At the r2SCAN+rVV10 level, Bi3O2S2Cl [I4mm] shows a net magnetic moment μ of 0.00 μB/atom.
According to r2SCAN+U, trigonal Sr2LuMn2FeO9 [P-3c1, No. 165] has a net magnetic moment μ of 0.73 μB/atom.
According to r2SCAN, ScGaAl2O6 [R3] has a net magnetic moment μ of 0.00 μB/atom.
According to r2SCAN, orthorhombic CrRu [Pmma, No. 51] has a net magnetic moment μ of 0.00 μB/atom.
According to r2SCAN, orthorhombic CuTiMoS4 [Imma, No. 74] has a net magnetic moment μ of 0.00 μB/atom.
At the r2SCAN level, Zr2Ta3W [R-3m] shows a net magnetic moment μ of 0.00 μB/atom.
According to r2SCAN, orthorhombic TiGa3Si2 [Cmmm, No. 65] has a net magnetic moment μ of 0.00 μB/atom.
At the PBEsol level, rhombohedral Fe6GaH [R-3, No. 148] shows a net magnetic moment μ of 1.56 μB/atom.
At the r2SCAN+rVV10 level, monoclinic HgZn2O3 [Pc, No. 7] shows a net magnetic moment μ of 0.00 μB/atom.
At the r2SCAN level, Ba2Ca2Sb2O [I4/mmm] shows a net magnetic moment μ of 0.00 μB/atom.
According to r2SCAN+rVV10, tetragonal MnZn2Ga2P4 [I-42m, No. 121] has a net magnetic moment μ of 0.00 μB/atom.
At the r2SCAN level, VCr2Cu [P4/mmm] shows a net magnetic moment μ of 0.94 μB/atom.
According to r2SCAN+U, Mg3CoFe8O16 [I-42d] has a net magnetic moment μ of 1.32 μB/atom.
According to r2SCAN+rVV10, orthorhombic GeB2Se5 [Cmcm, No. 63] has a net magnetic moment μ of 0.00 μB/atom.
According to r2SCAN, spinel ZnSc2O4 has a net magnetic moment μ of 0.00 μB/atom.
At the r2SCAN level, monoclinic NdYSc2O6 [Pm, No. 6] (remark: 4f moments left out) shows a net magnetic moment μ of 0.00 μB/atom.
At the r2SCAN level, trigonal Mo2Re2H3 [P3m1, No. 156] shows a net magnetic moment μ of 0.00 μB/atom.
At the r2SCAN level, hexagonal Nb4VN6 [P6_322, No. 182] shows a net magnetic moment μ of 0.10 μB/atom.
At the r2SCAN+rVV10 level, monoclinic BiNbSe4 [P2/c, No. 13] shows a net magnetic moment μ of 0.00 μB/atom.
At the r2SCAN level, trigonal CuRhS2 [P3m1, No. 156] shows a net magnetic moment μ of 0.00 μB/atom.
According to r2SCAN+rVV10, Tm4LuOsTe4 [P-1] (remark: 4f moments left out) has a net magnetic moment μ of 0.05 μB/atom.
At the r2SCAN level, orthorhombic Ba2Mg3O5 [Pmmm, No. 47] shows a net magnetic moment μ of 0.00 μB/atom.
At the r2SCAN+rVV10 level, tetragonal Cu2Ni3S4 [I-42d, No. 122] shows a net magnetic moment μ of 0.00 μB/atom.
According to r2SCAN, hexagonal Nb2CuAl3 [P6_3/mmc, No. 194] has a net magnetic moment μ of 0.00 μB/atom.